Simulation summary

Task: estimate the HISS result for the (010) face of V3B4 (Immm, no. 71) (7.5 Å thick layer).
Answer: workfunction 4.58 eV

Q: What does r2SCAN+rVV10 give for Co2Ni2Si3Ge5 (Cm, no. 8)?
A: The D(E) averaged from about 0.4 eV below to about 0.4 eV above E_F is 0.263 states/eV per atom.

Q: What does DFT-HSE06 give for the (010) face of MgY3Ir2RhZn2 (Amm2, no. 38) (12.3 Å thick layer) (remark: doubtful: it includes the strain energy of another functional's geometry)?
A: The γ_surf is 1.42 J/m².

Task: estimate the MACE-MPA-0 (machine-learned potential) result for a substitutional Ti impurity at the Ta site (site 1 of 2) in Ta3V2CN4 (P-6m2, no. 187) (substitution level 1/12).
Answer: substitution energy -0.86 eV

Task: estimate the DFT-r2SCAN result for HgTl2SnI4 (C2/m, no. 12).
Answer: a 14.56 Å, cell length b 4.711 Å, c-axis lattice parameter 10.05 Å and β (conventional cell) 112.3 °

Task: estimate the MVS result for the (001) face of TiW2 (I4/mmm, no. 139) (4.7 Å thick layer).
Answer: D(E) averaged from about 0.2 eV below to about 0.2 eV above E_F 0.945 states/eV per atom

Q: What does DFT (LDA) give for V4AlGa5 (P1, no. 1) (remark: doubtful: it includes the strain energy of another functional's geometry)?
A: The E_form is -0.19 eV per atom.

Q: What does DFT-HSE06 give for a neutral Zn vacancy (site 3 of 7) in Zn7S6Se (Cm, no. 8) (relative to the pure elements, supercell of 28 atoms) (remark: doubtful: it includes the strain energy of another functional's geometry)?
A: The formation energy is 5.32 eV.

Q: What does DFT-HSE06 give for In2BiO2 (Fmmm, no. 69)?
A: The mean atomic volume is 19.0 Å3/atom.

Q: What does DFT-r2SCAN give for Nb3MoCo3 (P6mm, no. 183)?
A: The Debye characteristic temperature from elastic data is 507.2 K.

Task: estimate the DFT-PBEsol result for Ta3NbC4 (Pm-3m).
Answer: E_form -0.66 eV per atom

Q: What does DFT-PBEsol give for MnFe7 (Cmmm, no. 65)?
A: The mean atomic volume is 10.8 Å3/atom.

Q: What does DFT-r2SCAN give for Ba2CaMoO6 (C2/m, no. 12)?
A: The E_form is -2.95 eV per atom.

Q: What does DFT-HSE06 give for a neutral As vacancy (next to 3 Al and 1 In) in In4Al3P4As3 (P1, no. 1) (28-atom simulation cell) (remark: doubtful: a hybrid seldom loses a moment, so this one has probably kept a false state from its start)?
A: The computed maximum gap around the Fermi energy is 1.330 eV, the computed HOMO-LUMO gap is 0.000 eV, the net spin magnetisation per cell is 0.000 Bohr magnetons and the highest spin moment of any atom is 0.000 Bohr magnetons.

Q: What does DFT-HSE06 give for the (11-20) face of GaBNP (P3m1, no. 156) (9.5 Å thick layer)?
A: The computed E_g is 2.05 eV.

Task: estimate the DFT-PBEsol result for Ba3SrRh2H10 (Pmm2, no. 25).
Answer: energy relative to the composition-weighted average of Sr2RhH5 and Ba2RhH5 in their I4mm forms 6.537 meV per atom